DFT results

crystal & symmetry & case & functional & DOS within ~0.4 eV of EF [states/eV per atom] \\
\hline
Ni6SiSb & #123 & Sb-site Ge (Ge_Sb), 1 in 4 & r2SCAN+SOC & 0.593 \\